Calculated properties

At the HSE06 on r2SCAN geometries level, an In atom (bonded to 6 O; 3.75 Å from the defect) at an O vacancy holding two H (charge +2; as one H on metal and a hydroxyl; the missing O was bonded to 3 In; nearest metals In at 1.9 Å, In at 2.1 Å, In at 2.3 Å, In at 3.1 Å and Ga at 3.3 Å) in amorphous In-Ga-Zn-O (In:Ga:Zn = 2:1:1) (remark: such values missed their lab check, which had only other elements; a learned potential made the glass) shows a C_Q (e²qQ/h) of ¹¹⁵In of 208 MHz. According to HSE06 on r2SCAN geometries, an In atom (bonded to 5 O at 2.03 to 2.20 Å) in a-InGaZnO4 (low density, 4.75 g/cc) (defect-free, quenched sample 2) (remark: such values missed their lab check, which had only other elements; a learned potential made the glass) has a C_Q (e²qQ/h) of ¹¹⁵In of -290 MHz. According to LAK on r2SCAN geometries, an In atom (bonded to 6 O; 3.87 Å from the defect) at interstitial H (charge -1; as H on metal; nearest metals Ga at 1.7 Å, In at 1.9 Å, Zn at 2.2 Å, Ga at 3.0 Å and In at 3.4 Å) in amorphous In-Ga-Zn oxide (In:Ga:Zn = 3:1:2) (remark: such values missed their lab check, which had only other elements; a learned potential made the glass; the structure isn't a minimum in HSE06; usually not the lowest form at this charge) has a C_Q (e²qQ/h) of ¹¹⁵In of 176 MHz. According to LAK on r2SCAN geometries, an In atom (bonded to 5 O; 3.94 Å from the defect) at interstitial H (charge -1; as a hydroxyl; nearest metals In at 2.6 Å, In at 2.7 Å, In at 2.7 Å, In at 3.2 Å and In at 3.2 Å) in amorphous In2O3 (a-In2O3) (remark: such values missed their lab check, which had only other elements; a learned potential made the glass; it may ionize in a larger cell; metals trap two of the electrons, and in HSE06 such forms are almost never as stable as charge +1; includes a lasting rearrangement of the glass) has a C_Q (e²qQ/h) of ¹¹⁵In of 281 MHz. At the HSE06 on r2SCAN geometries level, an In atom (bonded to 6 O; 3.66 Å from the defect) at an O vacancy (charge +2; the missing O was bonded to 2 In and 1 Zn; nearest metals In at 2.3 Å, In at 2.6 Å, Zn at 2.8 Å, Ga at 2.9 Å and Ga at 3.4 Å) in amorphous In-Ga-Zn-O (In:Ga:Zn = 3:2:1) (remark: such values missed their lab check, which had only other elements; a learned potential made the glass) shows a C_Q (e²qQ/h) of ¹¹⁵In of -156 MHz. At the LAK on r2SCAN geometries level, an In atom (bonded to 6 O; 2.60 Å from the defect) at interstitial H (charge -1; as a hydroxyl; nearest metals Zn at 2.5 Å, In at 2.6 Å, In at 2.7 Å, In at 3.4 Å and In at 3.6 Å) in amorphous In-Ga-Zn-O (In:Ga:Zn = 10:1:1) (remark: such values missed their lab check, which had only other elements; a learned potential made the glass; it may ionize in a larger cell; metals trap two of the electrons, and in HSE06 such forms are almost never as stable as charge +1; includes a lasting rearrangement of the glass) shows a C_Q (e²qQ/h) of ¹¹⁵In of -147 MHz. At the LAK on r2SCAN geometries level, an In atom (bonded to 6 O; to 5 O without the defect; 3.87 Å from the defect) at interstitial H (charge -1; as H on metal; nearest metals Zn at 1.6 Å, In at 2.1 Å, Zn at 2.5 Å, Ga at 2.5 Å and Zn at 3.2 Å) in amorphous In-Ga-Zn-O (In:Ga:Zn = 2:1:2) (remark: such values missed their lab check, which had only other elements; a learned potential made the glass; usually not the lowest form at this charge; includes a lasting rearrangement of the glass) shows a C_Q (e²qQ/h) of ¹¹⁵In of 163 MHz. At the LAK on r2SCAN geometries level, an In atom (bonded to 5 O; 2.68 Å from the defect) at interstitial H (charge +1; as a hydroxyl; nearest metals In at 2.5 Å, In at 2.7 Å, In at 2.7 Å, Ga at 2.8 Å and Ga at 2.9 Å) in amorphous oxide of In and Ga in the atomic ratio 3:1 (remark: such values missed their lab check, which had only other elements; a learned potential made the glass; includes a lasting rearrangement of the glass) shows a C_Q (e²qQ/h) of ¹¹⁵In of 243 MHz.